First-principles data

- Sn2Ru (I4/mcm): GGA-PBEsol shear modulus 70 GPa, Young's modulus 180 GPa
- Sc5BiSb4 (C2/m): r²SCAN formation energy -1.06 eV per atom
- Ag3Pd6Ge (P2_1/m): r²SCAN, with independent particles film's extinction coefficient k at 248 nm 1.76, film's refractive index n at 248 nm 1.51
- lead(IV) sulfide (PbS2) (P-3m1), temperature: 300, mass of: Pb, mass: 118.7: Boltzmann equation in r²SCAN+rVV10, with Pb's mass set to 118.7 share of the lattice thermal conductivity that is tunnelling between modes at 300 K by the Boltzmann equation in r2SCAN, with one element's mass changed 2.00 %, share of the heat-carrying phonons' scattering that is by four-phonon collisions at 300 K by the Boltzmann equation in r2SCAN, with one element's mass changed 6.0 %, free path beyond which half of the heat is carried at 300 K by the Boltzmann equation in r2SCAN, with one element's mass changed 22.3 nm, lattice thermal conductivity along a at 300 K by the Boltzmann equation in r2SCAN, with one element's mass changed 6.25 W/(m K), lattice thermal conductivity along b at 300 K by the Boltzmann equation in r2SCAN, with one element's mass changed 6.25 W/(m K), lattice thermal conductivity along c at 300 K by the Boltzmann equation in r2SCAN, with one element's mass changed 1.52 W/(m K)
- La3P2S (Immm): phonons alone in r²SCAN, at 300 K mean free path of electrons at 300 K in r2SCAN, with any correction for spin-orbit coupling 12.5 nm, phonon-limited resistivity at 300 K in r2SCAN, with any correction for spin-orbit coupling 19.81 μΩ cm
- AlGa2N3 (Imm2): r²SCAN+D4 volume 11.0 Å³ per atom
- ordered ZnSe0.75S0.25 (P-43m): HSE theoretical band gap 2.64 eV
- Al4PtTb2Ge2 (I4/mmm): phonons alone in r²SCAN, at 300 K mean free path of electrons at 300 K in r2SCAN 6.8 nm